{"compound": "hexagonal molybdenum mononitride (MoN)", "space_group": "P6_3/mmc", "system": "ε_biaxial = -0.8%, strain plane (0001)", "method": "optB86b-vdW", "mean density of states in a window of roughly ±0.4 eV centred on EF [states/eV per atom]": 0.404}